r2SCAN+rVV10 run on Ag2BiInS4 (space group Pmn21) finished: mean Bader effective charge Q_B of Ag = 0.43 e, mean Bader effective charge Q_B of Bi = 1.32 e, mean Bader effective charge Q_B of In = 1.34 e, mean Bader effective charge Q_B of S = -0.88 e
r2SCAN+U run on Mn2CuRb3Cl9 (space group C2/m, monoclinic) finished: mean Bader effective charge Q_B of Rb = 0.88 e, mean Bader effective charge Q_B of Cu = 1.00 e, mean Bader effective charge Q_B of Mn = 1.48 e, mean Bader effective charge Q_B of Cl = -0.73 e
r²SCAN run on LaSiF (space group Cmcm, orthorhombic) finished: mean Bader effective charge Q_B of La = 1.81 e, mean Bader effective charge Q_B of Si = -0.96 e, mean Bader effective charge Q_B of F = -0.84 e
r²SCAN run on MnZr2Mg (space group P4/mmm, tetragonal) finished: mean Bader effective charge Q_B of Mg = 1.15 e, mean Bader effective charge Q_B of Zr = -0.12 e, mean Bader effective charge Q_B of Mn = -0.92 e